Computed values

B2 Nb2 W3 (space group C2/m) by r2SCAN → bulk modulus K 284 GPa
B2 Co5 Ta3 (space group P4/mbm) by r2SCAN → bulk modulus K 260 GPa